formula & space group & case & method & result \\
\hline
HfZrN2 & P-6m2 & Ta substituting for Hf, 25% Ta & LDA & density of electronic states g(E) within roughly 0.4 eV on either side of the Fermi level 0.281 states/eV per atom \\
K$_{2}$TiRuO$_{6}$ & Fm-3m & neutral vacancy on the K sublattice, 40-atom cell & r2SCAN & density of electronic states g(E) within roughly 0.4 eV on either side of the Fermi level 0.418 states/eV per atom \\
VNi$_{2}$Si$_{3}$ & R3m & - & r2SCAN+SOC & density of electronic states g(E) within roughly 0.4 eV on either side of the Fermi level 0.503 states/eV per atom \\
Ag$_{3}$Cu$_{2}$Al$_{3}$ & P3m1 & neutral vacancy on the Al sublattice (next to 6 Ag and 6 Al), 32-atom cell & WC & density of electronic states g(E) within roughly 0.4 eV on either side of the Fermi level 0.302 states/eV per atom \\
Ag$_{2}$Cu$_{5}$Al$_{5}$ & P3m1 & neutral Cu-on-Al antisite defect (site 5 of 5), 48-atom cell & HSE06 & density of electronic states g(E) within roughly 0.4 eV on either side of the Fermi level 0.252 states/eV per atom \\
Ta$_{2}$Mo & I4/mmm & - & BLYP & density of electronic states g(E) within roughly 0.4 eV on either side of the Fermi level 0.916 states/eV per atom \\
Ba$_{3}$CaIr$_{2}$O$_{9}$ & P-3m1 & - & HISS & density of electronic states g(E) within roughly 0.4 eV on either side of the Fermi level 0.013 states/eV per atom; largest local spin magnetic moment μ$_{spin}$ 1.062 μ_B \\
Nb$_{2}$W$_{2}$S$_{7}$Te & P3m1 & Sb dopant on a W site (site 2 of 2), 1 in 6 & r2SCAN+D3(BJ) & density of electronic states g(E) within roughly 0.4 eV on either side of the Fermi level 0.479 states/eV per atom \\
Nb$_{7}$Rh & R-3m & - & HSEsol & density of electronic states g(E) within roughly 0.4 eV on either side of the Fermi level 0.709 states/eV per atom \\
B2 rhodium aluminide & Pm-3m & Zn dopant on a Rh site, 1 in 32 & r2SCAN & density of electronic states g(E) within roughly 0.4 eV on either side of the Fermi level 0.319 states/eV per atom \\
orthorhombic MnAl$_{6}$ & - & Ga dopant on a Mn site, 1 in 4 & HSE06 & density of electronic states g(E) within roughly 0.4 eV on either side of the Fermi level 0.317 states/eV per atom \\
Sc2RuZn4 & P4/nmm & Y substituting for Sc (10-fold site), 1 in 8 & r2SCAN+SOC & density of electronic states g(E) within roughly 0.4 eV on either side of the Fermi level 0.264 states/eV per atom \\
Ta$_{3}$Nb$_{2}$TiC$_{6}$ & P-1 & Si dopant on a C site (next to 2 Nb, 3 Ta and 1 Ti), 1 in 12 & HSE06 & density of electronic states g(E) within roughly 0.4 eV on either side of the Fermi level 0.265 states/eV per atom \\
Zr3Nb2MoN6 & P3m1 & - & optPBE-vdW & density of electronic states g(E) within roughly 0.4 eV on either side of the Fermi level 0.410 states/eV per atom \\
Y$_{6}$BiP$_{2}$Te$_{3}$ & P-1 & Gd dopant on an Y site (next to 1 Bi, 2 P and 3 Te), 1 in 18 & HSE06 & density of electronic states g(E) within roughly 0.4 eV on either side of the Fermi level 0.276 states/eV per atom; spin polarisation in the vicinity of the Fermi level 0.01 %; total magnetic moment per cell 7.15 μ_B; largest local spin magnetic moment μ$_{spin}$ 7.114 μ_B \\
Ba3InO & R-3m & - & r2SCAN+SOC & density of electronic states g(E) within roughly 0.4 eV on either side of the Fermi level 0.741 states/eV per atom \\